| Compound | Case | Functional | Remark | Result |
|---|---|---|---|---|
| a-SiO2 | reaction Si-O + HCl → Si-Cl + H-O of one molecule with one Si-O bond, pre-reaction complex at a representative 1.62 Å Si–O bond, attacked Si coordinated by 4 O, leaving O by 2 Si at 142° to that bond | r2SCAN+rVV10 | a learned potential made the glass | Si(attacked)–O(leaving) distance 1.61 Å; d(Si–Cl) between the attacked atom and the Cl from the molecule 3.85 Å; distance between the Cl of the molecule and the transferred H 1.29 Å; leaving O–transferred H separation 2.82 Å |
| TiN/o-Hf0.5Zr0.5O2/TiN stack in short circuit ((001)-oriented Pca2_1 film, Ti-terminated (111) electrodes) | 8 cation planes thick, ordered alloy, at -1% biaxial strain, rock-salt TiN strained to fit the film, abrupt single-domain model, polarization counted from cubic fluorite | PBEsol on r2SCAN+rVV10 geometries | the same calculation in r2SCAN+rVV10 missed its lab check; includes any change in the interface's bonding | change in the interfacial barrier EC − EF on ferroelectric switching (P away from minus toward the electrode) 0.08 eV |
| CoCl2(10-14) | reaction Co* + TMEDA(g) → Co(TMEDA)* (TMEDA = tetramethylethylenediamine) at a top Co atom (originally bonded to 5 Cl), 1.49 nm² cell | RPBE//r2SCAN+rVV10 | not checked against measurements | reaction energy of the ligand's uptake 0.10 eV |
| the gas-phase dissociative electron attachment e⁻ + Hf(MeCp)(NMe2)2 → Hf(NMe2)2⁻ + MeCp | - | B2GP-PLYP-D3(BJ)//ωB97X-D3(BJ) | not checked against measurements | thermochemical threshold Eth(0 K) 4.33 eV |